Simulation summary

amorphous SiO2 with 4.1 OH per nm², band of the bend of OH bonded to Si (the highest in wavenumber of 4 such; one mode per cell) at the reacting site before the step O-H* + Hf(NEtMe)4 → O-Hf(NEtMe)3* + HNEtMe, 1.5 nm² cell / r2SCAN+rVV10 (remark: not checked against measurements; one small patch, and a learned potential made the glass) / per-cell infrared absorption intensity for light polarized normal to the surface: 29 km/mol
Si(001)-2×1 with adsorbed H on all spectator sites, band of the scissor of SbH2 bonded to Ge (one mode per cell) at the reacting site after the step SbH3(g) → SbH2* + H* (at the two atoms of one dimer (bare Ge and bare Ge)), 2.4 nm² cell / DFT (PBEsol) (remark: not checked against measurements; the product may have lower forms) / per-cell infrared absorption intensity for light polarized normal to the surface: 0.0 km/mol